First-principles data

orthorhombic Al3Ir2Rh [Cmmm] was studied in DFT (PBEsol) (remark: without LO-TO splitting), where its highest phonon wavenumber at q = 0 (without LO–TO splitting) equals 365 cm-1.
Within GFN1-xTB (tight binding), tetragonal ordered Sn0.125Si0.875 [P-4m2] (biaxial ε∥ = +1.2%, (001) plane) is found to have an E_strain of 2.305 meV atom⁻¹ and an average in-plane normal stress (+ tensile, − compressive) of 1.342 GPa.
SrGa6 [P4/mmm] was studied in optPBE-vdW, where its formation enthalpy equals -0.3 eV atom⁻¹.
rhombohedral Hf2RhV3 [R-3m] was studied in DFT-LDA (remark: doubtful: it includes the strain energy of another functional's geometry), where its formation enthalpy equals -0.3 eV atom⁻¹.
Within MACE-MPA-0 (machine-learned potential), TiV3 [P4/mmm] is found to have a C11 of 146.0 GPa, a C12 of 130.9 GPa, a C13 of 108.7 GPa, a C33 of 181.4 GPa and a C44 of -0.80 GPa.
Within r2SCANh, GeSiC2 [P-6m2] (at 3 GPa) is found to have a calculated band gap Eg of 2.1 eV.
Within r2SCAN meta-GGA, tetragonal SiTiW [I4mm] is found to have an intrinsic resistivity at 300 K of 32 μΩ cm.
hexagonal Cd2MnS3 [P63mc] (+3% equibiaxial strain in (11-20), other strain components zero) was studied in HSE06 hybrid DFT (remark: not the ground state), where its calculated band gap Eg equals 1.8 eV.
Within r2SCAN meta-GGA, orthorhombic MoRh [Cmmm] is found to have a density of states within about 0.2 eV of the Fermi energy of 0.870 states/eV per atom, an average band velocity magnitude at EF of 3.688 10⁵ m/s, a ħω_p (directional average) of 5.395 eV and an orientationally averaged ρλ figure of merit of 8.125 10⁻¹⁶ Ω m².
Within PET-MAD-S 1.6 (machine-learned potential), tetragonal MgN2Zr [I41/amd] (biaxial ε∥ = -1%, (001) plane) is found to have an atomic volume of 11 Å³/atom.
monoclinic CdIn6Y3Zn2 [C2/m] was studied in HSEsol+SOC, where its calculated band gap Eg equals 0.0 eV.
Within rSCAN, hexagonal Ag2BaPt3 [P6/mmm] (remark: doubtful: it includes the strain energy of another functional's geometry) is found to have a formation enthalpy of -0.4 eV atom⁻¹.
Within r2SCAN meta-GGA, Zr3TiO [Pm-3m] is found to have a calculated band gap Eg of 0.0 eV.
Within DFT (PBEsol), hexagonal OSSrZn [P63mc] is found to have an atomic volume of 19 Å³/atom.
cubic Cu3Ga [Pm-3m] was studied in optB88-vdW (remark: without LO-TO splitting), where its highest phonon wavenumber at q = 0 (without LO–TO splitting) equals 215 cm-1.
orthorhombic Co4La2Nb3Ta [C222] was studied in DFT (PBEsol), where its bulk modulus K equals 126 GPa.